First-principles data

formula  space group  theory  remark  energy relative to the composition-weighted average of AuAlSe2 and AuGaSe2 in their R-3m forms [meV/atom]
Au3Al2GaSe6  C2/m  hybrid DFT (HSE06)  doubtful: it includes the strain energy of another functional's geometry  1.033
Au3AlGa2Se6  C2/m  DFT (r2SCAN)  doubtful: the cells may differ in a second way, such as a distortion that only some of them made, so their differences needn't come from the stated change  0.767